{"compound": "pre-reactive complex for the oxidative addition reaction RuCl2(CO)2 + Si2H6 → Ru(SiH3)2Cl2(CO)2 in the gas phase", "system": "spin singlet", "method": "ωB97X-D3(BJ)", "entropy change from the isolated reactants at 298 K and 1 bar [J/(mol K)]": -172.7, "ruthenium–hydrogen interatomic distance for the additional bond joining the reactants [Å]": 1.87, "order of the additional ruthenium-hydrogen bond between the two reacting species from Mayer analysis": 0.23, "Hirshfeld group charge Q of the atoms originating from the first reactant [e]": -0.19}
{"compound": "PhSH adsorbed on Co(0001), with a full layer of H in fcc hollows", "system": "coverage 1.19 per nm², intact", "method": "rev-vdW-DF2", "remark": "not checked against measurements", "ΔE_ads (negative means binding) [eV]": -0.61}
{"compound": "hexagonal La2O3", "space_group": "P-3m1", "system": "N on O's site next to interstitial H, charge 0, at a 6-fold site of O, C3v symmetry, local vibrational mode: the 2nd highest of 2, a bend or wag of H across its bond to N, 2-fold degenerate", "method": "r2SCAN", "ν_harm [1/cm]": 806, "ω_harm (reduced displacement set for functional comparison) [1/cm]": 813, "harmonic vibrational frequency of the deuterated defect (H → D) [1/cm]": 579}
{"compound": "WCl2(NH2) + Cl channel of gas-phase WCl3(NH2) dissociation", "method": "CCSD(T)//ωB97X-D3(BJ)", "remark": "not checked against measurements", "BDE at 0 K [eV]": 3.68}
{"compound": "gaseous Ru(chd)(CO)3", "system": "10 Pa in 100 Pa of N2, chd: 1,3-cyclohexadiene", "method": "unimolecular rate theory on CCSD(T)//PBE0-D3(BJ)", "remark": "the same calculation in ωB97M-V missed its lab check on main-group rates; faster routes may be missing", "upper-limit log10 k_tot (k_tot in s⁻¹), single-step unimolecular dissociation, all channels, 100 °C": -4.2, "upper-limit log10 k_tot (k_tot in s⁻¹), single-step unimolecular dissociation, all channels, 200 °C": 0.6, "upper-limit log10 k_tot (k_tot in s⁻¹), single-step unimolecular dissociation, all channels, 300 °C": 3.7, "upper-limit log10 k_tot (k_tot in s⁻¹), single-step unimolecular dissociation, all channels, 400 °C": 5.6, "T at which k_uni,max = 0.01 s⁻¹ (upper bound, all one-step unimolecular decomposition channels) [°C]": 140}
{"compound": "Ru(0001) with a quarter monolayer of atomic oxygen adsorbed at hcp hollows in a (2×2) arrangement", "system": "In atom (bonded to 3 Ru of the surface) of reacted InCl3 (split into In (on Ru) and 3 × Cl (on Ru)), adsorbed at an areal density of 0.99/nm²", "method": "RPBE ΔSCF on r2SCAN+rVV10 geometries", "remark": "its lab check passed, but had no case like this; its calibration, in a metal, may not carry over; other products may be lower", "binding energy E_b of the indium 3d5/2 level with respect to the Fermi energy after calibration to one experimental line [eV]": 443.94}
{"compound": "amorphous In-Ga-Zn oxide (In:Ga:Zn = 1:2:1)", "system": "Ga atom (with a share of the trapped electrons; neighbours O at 1.83, 1.89 and 1.91 Å; nearest metal In at 2.92 Å; 1.68 Å from the defect) at an O vacancy (charge 0; the missing O was bonded to 1 In and 2 Ga; nearest metals In at 1.6 Å, Ga at 1.7 Å, Ga at 2.9 Å, In at 3.1 Å and Zn at 3.4 Å)", "method": "LAK on r2SCAN geometries", "remark": "such values missed their lab check; a learned potential made the glass; includes a lasting rearrangement of the glass", "quadrupole interaction constant C_Q of the ⁷¹Ga nucleus [MHz]": 20.4, "asymmetry parameter η of the electric field gradient tensor": 0.62}
{"compound": "amorphous oxide of In and Ga in the atomic ratio 3:1", "system": "In atom (bonded to 6 O at 2.11 to 2.27 Å), pristine, quenched model 2", "method": "HSE06 on r2SCAN geometries", "remark": "such values missed their lab check, which had only other elements; a learned potential made the glass", "¹¹⁵In nuclear quadrupole coupling constant (C_Q) [MHz]": 225}